{"compound": "elementary step CHCCHCCHCHO* + O* → CHCCHCCHCO* + OH* on Ru(0001)", "method": "rev-vdW-DF2", "C–H distance in the transition state, breaking bond [angstrom]": 1.54, "H–O distance in the transition state, forming bond [angstrom]": 1.41, "imaginary frequency of the transition state (magnitude, rigid slab) [cm-1]": 1502, "net charge on the adsorbate at the saddle point (Bader partitioning) [e]": -2.01, "ZPE correction to the forward barrier [eV]": -0.13}